DFT results

With r2SCAN meta-GGA, we obtain for substitutional Mo on the Ru site in AlCuRu [F-43m] (25% Mo-doped) a lattice constant a of 5.663 Å, a mean distance from the doped site to its 4 nearest neighbours of 2.433 Å and a change in volume per atom of 1.866 %.
With rMS-RPBEl, we obtain for Cu2Y2Mg3 [Cmmm] a volume of 22.9 Å³/atom.
With OFR2, we obtain for AgInSn2 [P4/mmm] (remark: doubtful: it includes the strain energy of another functional's geometry) a formation energy of 0.09 eV/atom.
With r2SCAN meta-GGA, we obtain for Ni5Pd5Co2 [C2/m] a density of states within about 0.4 eV of the Fermi level of 0.986 states/eV per atom, a spin polarisation near the Fermi level of -72.73 % and a largest spin moment on one atom of 2.097 μB.
Calculations on a (101) slab of ZnSr4 [I4/m] (11.2-Å-thick slab) with r2SCAN meta-GGA yield a work function of 2.49 eV.
Calculations on a neutral Al vacancy in AlSCl [P21/m] (48-atom cell) with HSE06+D3 yield a calculated gap between filled and empty levels of 2.111 eV, a net spin moment of the cell of 1 μB and a largest spin moment on one atom of 0.333 μB.
Calculations on a (10-11) slab of Ga2BaGe2 [P-3m1] (13.4-Å-thick slab) with r2SCAN meta-GGA yield a surface energy of 0.38 J/m2.
With r2SCAN+rVV10, we obtain for a (100) slab of ZnNi2SrF8 [Cmmm] (10.2-Å-thick slab) an ionization energy of 7.36 eV.
Calculations on a neutral Co antisite on the Re site in double perovskite ReCoBa2O6 (40-atom supercell, elemental reference states) with vdW-DF2 (remark: not the ground state; doubtful: it includes the strain energy of another functional's geometry) yield a formation energy of 2.78 eV.
Calculations on Hf3ZrS4Te4 [Pm] with HSE06+D3(BJ) (remark: doubtful: it includes the strain energy of another functional's geometry) yield a formation energy of -1.40 eV/atom.
Calculations on a (110) slab of AgAuZrHf [P4mm] (7.3-Å-thick slab) with r2SCAN+SOC yield a surface energy of 1.66 J/m2.
With DFT-LDA, we obtain for the (110) surface of Na5Cl4Br [C2/m] (3.8 Å film) an ionization energy of 6.73 eV.
With HSE06 hybrid DFT, we obtain for a (11-20) slab of BeBaPH [P3m1] (6.0-Å-thick slab) an electron affinity of 2.20 eV.
Calculations on a neutral Sb vacancy in a sheet of SiSbSe3 (30-atom cell) with HSE06 hybrid DFT yield a work function of 6.22 eV.
Calculations on a neutral vacancy on the Te sublattice (5-fold site) in Sc4SbTe4 [C2/m] (cell size N_atoms = 27) with GGA-PBEsol yield a density of states within about 0.4 eV of the Fermi level of 0.459 states/eV per atom.
With GGA-PBEsol, we obtain for NiCo2Al12 [C2/m] a density of 3.726 g/cm³, a mean distance to the nearest neighbour of 2.459 Å, a lattice constant a of 7.570 Å, a lattice constant b of 11.02 Å, a lattice constant c of 5.345 Å and a β of the conventional cell of 90.56 °.
With GGA-PBEsol, we obtain for MgCaSi2P4 [I-4] a lowest optical phonon at the zone centre (negative if imaginary) of 96.60 cm⁻¹.
Calculations on a (110) slab of Zr3Ba2O8 [C2/m] (5.7-Å-thick slab) with SG4 (remark: doubtful: it includes the strain energy of another functional's geometry) yield a surface energy of 0.83 J/m2.
Calculations on substitutional Si on the C site (next to 3 Ta and 3 Zr) in WTa2Zr2C5 [C2/m] (site fraction 1/15) with vdW-DF2 yield a density of states within about 0.4 eV of the Fermi level of 0.286 states/eV per atom.
Calculations on ordered AlP0.4Sb0.6 [Imm2] with r2SCAN meta-GGA yield a volume of 25.5 Å³/atom.
Calculations on Hf6MoAl [C2/m] with r2SCAN meta-GGA yield a lattice constant a of 6.458 Å, a lattice constant b of 6.458 Å and a lattice constant c of 8.459 Å.
With DFT-LDA, we obtain for a (100) slab of AlGaHf [P4/nmm] (3.8-Å-thick slab) a work function of 4.37 eV.
With DFT-LDA, we obtain for InCu3 [C2/m] a density of states within about 0.4 eV of the Fermi level of 0.275 states/eV per atom.
With r2SCAN meta-GGA, we obtain for substitutional Fe on the Mn site in τ-AlMn (site fraction 1/16) a substitution energy of 0.16 eV.
With BEEF-vdW, we obtain for a (100) slab of Ga2TiZr2 [P4/mbm] (10.5-Å-thick slab) a net magnetic moment of 0.42 μB/atom.
Calculations on a (100) slab of RhIr8 [I4/mmm] (8.1-Å-thick slab) with r2SCAN meta-GGA yield a work function of 4.88 eV.
Calculations on substitutional Hf on the Nb site in ordered Ta0.5Nb0.5Mo3 [P4/mmm] (site fraction 1/4) with r2SCAN meta-GGA yield a density of states within about 0.4 eV of the Fermi level of 0.523 states/eV per atom.
Calculations on a 2D sheet of Sn2CdPbS4 [Pm] (2 monolayers) with DFT-LDA (remark: doubtful) yield a work function of 3.48 eV.
Calculations on substitutional Ga on the Si site in Mg2SiO4 [P-3m1] (site fraction 1/6) with r2SCAN meta-GGA yield a net spin moment of the cell of 1 μB and a largest spin moment on one atom of 0.207 μB.
Calculations on a (001) slab of Ba2P [Fd-3m] (9.8-Å-thick slab) with GGA-PBEsol yield a work function of 2.30 eV.
With GGA-PBEsol, we obtain for BiRuSb [P2_1/c] a lowest optical phonon at the zone centre (negative if imaginary) of 50.39 cm⁻¹.
Calculations on WO2 [Fm-3m] with r2SCAN meta-GGA yield a density of states within about 0.4 eV of the Fermi level of 1.291 states/eV per atom.